DFT results

According to rVV10, monoclinic ZrSnSe4 in C2/m (remark: doubtful) has a density of states within about 0.2 eV of the Fermi energy of 0.238 states/eV per atom.